[TM] Ir-Al-Ga compound Ir2AlGa (#225) (remark: doubtful: the average over energy may be far from the value at the Fermi level itself, and can even change the other way): density of states within about 0.2 eV of the Fermi level = 0.383 states/eV per atom, mean Fermi velocity = 3.727 10⁵ m/s
[DFT-HSE06] GaSb (gallium antimonide) (#10): density of states within about 0.2 eV of the Fermi level = 0.392 states/eV per atom, mean Fermi velocity = 12.33 10⁵ m/s